HSE06 with spin–orbit coupling gives the interface of Ge0.21875Si0.78125 with Sn0.03125Si0.96875, (001) orientation, at the in-plane lattice constant of Sn0.03125Si0.96875 a conduction band step from Ge0.21875Si0.78125 to Sn0.03125Si0.96875 of -0.096 eV, a valence band step from Sn0.03125Si0.96875 to Ge0.21875Si0.78125 of 0.092 eV, a calculated E$_g$(Ge0.21875Si0.78125) of 1.031 eV and a calculated E$_g$(Sn0.03125Si0.96875) of 1.027 eV. r2SCAN+rVV10 with HSE06 band edges predicts that IrO$_2$(100) [P4$_2$/mnm] deposited on BeSe(110) [F-43m] (remark: this method failed a lab check: a barrier's change between two metals on one substrate) has a Schottky barrier to the conduction band of 2.28 eV and a Schottky barrier to the valence band of 1.06 eV. r2SCAN+rVV10 predicts that Ir(001)/SrMoO$_4$(112) (remark: this method failed a lab check: a work of adhesion's change between two substrates) has a work of separation of 0.99 J/m2, a work of adhesion (limited to the metal's work of cohesion) of 0.99 J/m2 and a contact angle of 136 °. r2SCAN+rVV10 predicts that TaC(100) [Fm-3m]/MoS$_2$(0001) [R3m] (remark: this method failed a lab check: work of separation) has a work of separation of 0.71 J/m2. r2SCAN with HSE06 band edges gives CoSi$_2$ on GaAs(110) (remark: this method failed a lab check: a barrier's change between two contacts on one III–V crystal; this method failed a lab check: a barrier's change between two nitrides or other such compounds on Si or Ge) a Schottky barrier to the conduction band of 0.63 eV and a Schottky barrier to the valence band of 0.60 eV. r2SCAN+rVV10 with HSE06 band edges predicts that CaMg$_2$Sb$_2$(0001) [P-3m1] covered by CsO(011) [Immm] has a valence band step from CaMg$_2$Sb$_2$ to CsO of -0.73 eV and a conduction band step from CaMg$_2$Sb$_2$ to CsO of 1.32 eV. r2SCAN+rVV10 with dielectric-dependent hybrid r2SCAN band edges gives CuGaSe$_2$(110) [I-42d] covered by ZnGeAs$_2$(110) [I-42d] (remark: not checked against measurements) a valence band step from CuGaSe$_2$ to ZnGeAs$_2$ of 0.35 eV and a conduction band step from CuGaSe$_2$ to ZnGeAs$_2$ of 0.01 eV. r2SCAN+rVV10 with HSE06 band edges predicts that Pm-3m YPd3(110) on Fdd2 Ag2O3(010) (remark: this method failed a lab check: a barrier's change between two metals on one substrate) has a Schottky barrier to the conduction band of 0.22 eV and a Schottky barrier to the valence band of 1.48 eV. HSE06 with spin–orbit coupling gives the interface of GaSb with Ga$_{0.3125}$Al$_{0.6875}$Sb, (001) orientation, at the in-plane lattice constant of InAs a conduction band step from GaSb to Ga0.3125Al0.6875Sb of 0.386 eV, a valence band step from Ga0.3125Al0.6875Sb to GaSb of 0.302 eV, a calculated E$_g$(GaSb) of 0.610 eV and a calculated E$_g$(Ga0.3125Al0.6875Sb) of 1.298 eV. r²SCAN gives Pt$_2$Si on InAs(001) an areal energy density of the interface of 0.92 J/m2. r2SCAN+rVV10 with HSE06 band edges gives SrWO$_4$(001) [I4$_1$/a] covered by Ga$_2$AsP(001) [P-4m2] [zincblende (100)] a valence band step from SrWO$_4$ to Ga$_2$AsP of 4.49 eV and a conduction band step from SrWO$_4$ to Ga$_2$AsP of 0.30 eV. r2SCAN+rVV10 with HSE06 band edges predicts that VN(100) [Fm-3m] deposited on PrBr$_3$(10-11) [P6$_3$/m] (remark: this method failed a lab check: a barrier's change between two metals on one substrate; 4f levels left out) has a Schottky barrier to the conduction band of 0.61 eV and a Schottky barrier to the valence band of 3.70 eV. r²SCAN gives Cr$_3$Si on Si(001), with segregated Li an areal energy density of the interface of 1.60 J/m2. r2SCAN+rVV10 gives SnS2 on SbI3 an interfacial binding energy (E$_b$) of 10.45 meV/Å², an interlayer spacing of 3.608 Å and a dipole-induced potential step at the interface of 0.04 eV. r2SCAN with HSE06 band edges predicts that Cr on GaN(0001) (remark: this method failed its lab check) has a Schottky barrier to the conduction band of 0.97 eV and a Schottky barrier to the valence band of 2.18 eV. Experimentally, Cr on GaN has a Schottky barrier for electrons of 0.53 eV (n-type, chemically cleaned, air-exposed, I-V). r2SCAN+rVV10 gives Ag$_2$BaS$_2$(0001) [P-3m1]/Ag$_3$PS$_4$(010) [Pmn2$_1$] a work of separation of 0.61 J/m2, a d$_{min}$ (film–substrate) of 2.49 Å and an interfacial dipole shift of -0.60 eV.